{"formula": "monoclinic zirconia", "case": "germanium on the zirconium site adjacent to germanium on the zirconium site, charge -1, spin 1/2, about C1 symmetry, nucleus: Zr with 7 O at 2.05 to 2.27 Å, 3.64 Å from the atom with the most spin", "xc": "DD-PBE0 on HSE06 geometries", "remark": "this charge is never the stable one; the isotropic part lacks core polarization", "axial ⁹¹Zr hyperfine coupling b (A∥ = a + 2b) [MHz]": -1.23}
{"formula": "HZO", "sg": "Pc", "case": "carbon on the oxygen site adjacent to carbon on the oxygen site, polar orthorhombic phase, Hf and Zr in alternate (001) planes, charge -1, spin 1/2, on the O site with 2 Hf and 2 Zr at a mean 2.19 Å and the O site with 2 Hf and 2 Zr at a mean 2.19 Å, about C1 symmetry, nucleus: Zr with 6 O at 2.04 to 2.76 Å and 2 C at 2.17 to 2.21 Å, 2.21 Å from the atom with the most spin", "xc": "PBEsol on HSE06 geometries", "remark": "hardly checked against measurements for such a metal; this charge is never the stable one; the isotropic part lacks core polarization", "axial ⁹¹Zr hyperfine coupling b (A∥ = a + 2b) [MHz]": 1.04}